Computed values

1. Cs4SnTe2S2 (Cmm2, No. 35): DFT (PBE) (remark: doubtful: it includes the strain energy of another functional's geometry) enthalpy of formation -0.9 eV/atom
2. (010)-oriented CuIn2 surface (C2/m, No. 12), 8.9-Å-thick slab: DFT (LDA) (remark: doubtful: it includes the strain energy of another functional's geometry) surface energy σ 0.6 J m⁻²
3. Sb2Te3 (R-3m), sheet, 2 layers: PBE+D3(BJ) CBM depth below vacuum 4.2 eV
4. ordered Sc0.6Al0.4N (I4/mmm, No. 139): DFT (PBEsol) atomic volume 10 Å^3/atom
5. diamond cubic Si (Fd-3m), neutral Si interstitial, 32-atom cell, from the pure elements: DFT (PBE) E_form 3.8 eV
6. (010)-oriented TiTaAl4 surface (Amm2, No. 38), 3.9-Å-thick slab: DFT (PBE) density of states N(E) averaged over approximately EF ± 0.2 eV 0.663 states/eV per atom
7. (010)-oriented ordered NiGe0.5Si0.5 surface (Pmn21, No. 31), 10.7-Å-thick slab: DFT (PBE) surface energy σ 1.6 J m⁻²
8. (110)-oriented LaIrP surface (I41md, No. 109), 7.3-Å-thick slab: DFT (r2SCAN) WF 3.4 eV
9. (001)-oriented m-HfO2 surface, 7.9-Å-thick slab: DFT (PBEsol) (remark: doubtful: a label or description may not fit the structure that was computed) ionization energy 7.2 eV
10. Cs2SnBr3Cl3 (Fmm2): DFT (PBEsol) electron band mass 0.43 mₑ
11. (11-20)-oriented ordered Al0.5Ga0.5P surface (P3m1, No. 156), 3.9-Å-thick slab: DFT (LDA) (remark: doubtful: it includes the strain energy of another functional's geometry) surface energy σ 0.8 J m⁻²
12. Ge2PbC3 (P3m1, No. 156), boron dopant on a germanium site (B_Ge) (site 2 of 2), 1 out of 8: DFT (r2SCAN) unit-cell edge length a 3.338 Å, lattice parameter c 8.582 Å, average nearest-neighbor distance at the 3-coordinate dopant site 1.803 Å, per-atom volume change ΔV/V0 -4.279 %
13. ordered W0.5Mo0.5O2 (P-6m2, No. 187), neutral fluorine at an interstitial site (F_i), supercell size: 24 atoms, reference: pure elements: rev-vdW-DF2 (remark: doubtful: it includes the strain energy of another functional's geometry) E_form 1.3 eV
14. AuAsO4 (C2/c, No. 15), neutral lithium at an interstitial site (Li_i), supercell size: 36 atoms, reference: pure elements: vdW-DF (remark: doubtful: it includes the strain energy of another functional's geometry) E_form -3.1 eV
15. (001)-oriented GaAlS3 surface (C2/m, No. 12), 6.9-Å-thick slab: HSE06@PBE CBM depth below vacuum 4.5 eV
16. (001)-oriented fcc Cu surface, 7.1-Å-thick slab: PET-OMAD-S (machine-learned potential) surface energy σ 1.9 J m⁻² [experiment: Cu (Fm-3m): mean surface energy = 1.67 J/m²]
17. GeCrTe3, neutral tellurium-on-chromium antisite (Te_Cr) in a sheet, supercell of 30 atoms: hybrid DFT (HSE06) CBM depth below vacuum 4.2 eV
18. (110)-oriented β-SiC surface, H-terminated 13.9 Å slab: DFT (PBE) theoretical band gap 1.7 eV [experiment: bulk SiC (3C, F-43m): band gap = 2.2 eV (bulk)]
19. B2NAs (P-4m2, No. 115), neutral boron-site vacancy (V_B), supercell size: 32 atoms, reference: pure elements: DFT (PBE) E_form -1.2 eV
20. rutile TiO2 (P42/mnm), (100) surface, 9.2 Å film: DFT (PBEsol) ⟨dNN⟩ 1.845 Å, slab thickness between the outermost nuclei 8.800 Å, shortest interatomic contact 1.825 Å
21. (11-20)-oriented Hg3S2Te surface (P3m1, No. 156), 6.4-Å-thick slab: DFT (LDA) ⟨dNN⟩ 2.520 Å, slab thickness between the outermost nuclei 5.062 Å, shortest interatomic contact 2.442 Å
22. (10-10)-oriented δ-AuSn surface (P63/mmc, No. 194), 15.3-Å-thick slab: DFT (PBE) surface energy σ 0.5 J m⁻²
23. SrCaHfRuO6 (I-4): rSCAN (remark: doubtful: it includes the strain energy of another functional's geometry) enthalpy of formation -2.9 eV/atom
24. TaNb2P3 (P-6m2, No. 187), vanadium dopant on a niobium site, 1 out of 8: DFT (PBEsol) density of states N(E) averaged over approximately EF ± 0.4 eV 0.293 states/eV per atom
25. MgZn2Te3 (Imm2), (100) surface, 10.9 Å film: HSE06@PBE theoretical band gap 2.7 eV
26. MgBe3O4 (Cm, No. 8): HSE06@PBE theoretical direct band gap 7.282 eV
27. (110)-oriented RuNiAl2 surface (P4/mmm, No. 123), 6.3-Å-thick slab: DFT (PBEsol) density of states N(E) averaged over approximately EF ± 0.2 eV 0.486 states/eV per atom
28. merenskyite (PdTe2), (10-10) slab, 10.5-Å-thick slab: DFT (PBEsol) WF 4.9 eV
29. AcH2 (Fm-3m), (111) surface, 10.1 Å film: r2SCAN+rVV10 theoretical band gap 0.0 eV
30. (001)-oriented rock-salt MnO surface (Fm-3m, No. 225), 13.3-Å-thick slab: DFT (PBEsol) (remark: not the ground state) magnetic moment 2.4 μB/atom
31. Cu2MnGeS4 (Pmn21, No. 31): RPBE magnetic moment 0.6 μB/atom
32. TaTiSi2 (Pmmm, No. 47): DFT (r2SCAN) theoretical band gap 0.0 eV